DFT results

Lu10Mn12CuC18 (No. 217) was studied in r²SCAN, where its E_f equals -0.34 eV per atom.
Within r2SCAN+U, AgMoO2F4 (No. 12) is found to have a magnetization M of 0.00 μB per atom.